Simulation summary

Q: What does r²SCAN+rVV10 give for C₁₂H₁₈NiO₄ (space group P1̄, #2)?
A: The density of states effective mass for electrons is 17 m₀, the effective density of states for electrons at T = 300 K is 1.7e+21 cm^-3, the E_CB2 − E_CB1 is 0.34 eV, the hole mass is 3.9 m₀, the m_h* (DOS) is 5.6 m₀ and the N_V (300 K) is 3.3e+20 cm^-3.

Task: estimate the DFT-r2SCAN result for Ca₈InGa₂ (space group C2/m, #12).
Answer: volume 31.7 A^3/atom